DFT results

reaction cyclo[C(CH3)N(CH3)SiN(CH3)]* → SiN(C(CH3)(NCH3))(CH3)* on Ru(10-11) by RPBE//rev-vdW-DF2 (remark: not checked against measurements) -> reaction energy (each species adsorbed separately) -0.66 eV
amorphous InGaZnO_x (In/Ga/Zn molar ratio 3/1/1), In atom (bonded to 6 O; 2.87 Å from the defect) at interstitial H (charge +1; as a hydroxyl; nearest metals In at 2.6 Å, In at 2.6 Å, In at 2.8 Å, In at 2.9 Å and In at 3.1 Å) by HSE06 on r2SCAN geometries (remark: such values missed their lab check, which had only other elements; a learned potential made the glass) -> quadrupole coupling C_Q of ¹¹⁵In -300 MHz
one Sb atom on free-standing monolayer h-BN with a single B vacancy whose 3 rim atoms are replaced by O by r2SCAN+rVV10 (remark: this method missed its lab check) -> binding energy (at its deepest site, against the free atom, positive if bound) 0.19 eV, energy relative to the free atom (at the transition state for passing through) 5.16 eV, energy relative to bulk Sb (at its deepest site) 2.60 eV, energy relative to bulk Sb (at the transition state for passing through) 7.95 eV, energy relative to an adatom on the pristine sheet (at its deepest site) -0.03 eV, energy relative to an adatom on the pristine sheet (at the transition state for passing through) 5.32 eV
CHOH* dissociation into CH* and OH* on Ir(111) by r2SCAN+rVV10//rev-vdW-DF2 (remark: not checked against measurements) -> reaction energy (each species adsorbed separately) -0.46 eV
amorphous Ga-Zn oxide (Ga:Zn = 5:1), O atom (bonded to 3 Ga; 2.77 Å from the defect) at interstitial H (charge -1; as H on metal; nearest metals Ga at 1.7 Å, Ga at 2.0 Å, Ga at 2.2 Å, Ga at 2.7 Å and Ga at 2.9 Å) by HSE06 on r2SCAN geometries (remark: such values missed their lab check; a learned potential made the glass; usually not the lowest form at this charge) -> quadrupole coupling C_Q of ¹⁷O 6.42 MHz
the gas-phase dissociative ionization e⁻ + InMe2(NMe3) → InMe2 + NMe3⁺ + 2 e⁻ by ωB97M-V//ωB97X-D3(BJ) (remark: not checked against measurements) -> thermochemical threshold energy at 0 K 8.41 eV
zinc-blende GaAs (F-43m), Bi on As's site, neutral by r2SCAN + T-matrix and Boltzmann transport (remark: this method missed its lab check) -> lattice thermal conductivity at 300 K (1e17 defects/cm³) 42.5 W/(m K), lattice thermal conductivity at 300 K (1e18 defects/cm³) 41.6 W/(m K), lattice thermal conductivity at 300 K (1e19 defects/cm³) 36.8 W/(m K), lattice thermal conductivity at 300 K (1e20 defects/cm³) 24.0 W/(m K), lattice thermal conductivity at 300 K (1e21 defects/cm³) 10.1 W/(m K)
gaseous Ta(NEt2)3, name: tris(diethylamido)tantalum by binary-encounter-Bethe (BEB) theory on Hartree-Fock orbitals with an ωB97M-V threshold (remark: not checked against measurements; Hartree-Fock's electronic state may differ from DFT's) -> peak total electron-impact ionization cross section 45.2 Å², electron energy at the peak of the ionization cross section 72 eV
amorphous InGaZnO_x (In/Ga/Zn molar ratio 2/1/1), In atom (bonded to 4 O and 1 H; to 5 O without the defect; 2.07 Å from the defect) at an O vacancy holding one H (charge -1; as H on metal; the missing O was bonded to 3 In and 1 Ga; nearest metals In at 1.8 Å, In at 2.4 Å, Ga at 2.6 Å, In at 3.5 Å and In at 3.6 Å) by LAK on r2SCAN geometries (remark: such values missed their lab check, which had only other elements; a learned potential made the glass; it may ionize in a larger cell; metals trap two of the electrons, and in HSE06 such forms are almost never as stable as charge +1; includes a lasting rearrangement of the glass; the sign means little, as η is near 1) -> quadrupole coupling C_Q of ¹¹⁵In -307 MHz
B-substituted wurtzite GaN (16.7% cation-site substitution), stress-free, one quasi-random Ga40B8N48 cell by r2SCAN+rVV10 (remark: not checked against measurements; functionals disagree widely) -> electromechanical coupling kt² 0.0 %
amorphous InGaZnO_x (In/Ga/Zn molar ratio 5/1/6), O atom (bonded to 2 In, 1 Ga and 1 Zn; 3.51 Å from the defect) at interstitial H (charge -1; as H on metal; nearest metals Zn at 1.6 Å, In at 2.0 Å, Zn at 3.0 Å, Ga at 3.1 Å and Zn at 3.2 Å) by HSE06 on r2SCAN geometries (remark: such values missed their lab check; a learned potential made the glass; usually not the lowest form at this charge) -> quadrupole coupling C_Q of ¹⁷O 1.40 MHz
the gas-phase dissociative electron attachment e⁻ + Ni(dmamp)2 → Ni(dmamp)⁻ + dmamp, dmamp: 1-dimethylamino-2-methyl-2-propoxo by r2SCAN-D4//ωB97X-D3(BJ) (remark: not checked against measurements; the double hybrid and the other functionals disagree; a ground state's spin is unsure) -> thermochemical threshold energy at 0 K 4.03 eV